## Nb_W+Cl_S complex, two substituents on neighbouring sites, in isolated free-standing monolayer 2H-WS2
hybrid DFT (HSE06) results
remark: such sites, shapes and spins missed their lab check
d(Nb–S) to the nearest neighbour at q = -1: 2.44 Å
Bader charge of Nb for the defect in charge state -1: 1.67 e
d(Cl–W) to the nearest neighbour at q = -1: 2.49 Å
Bader charge of Cl for the defect in charge state -1: -0.59 e

## Ge4Se3S [P-1], niobium at the germanium position, an ordered alloy, on the 2i site with 1 S + 2 Se neighbours at a mean 2.53 Å
hybrid DFT (HSE06) results
Nb–S nearest-neighbour bond length for charge -1: 2.53 Å
Nb off-site displacement, q = -1: 0.79 Å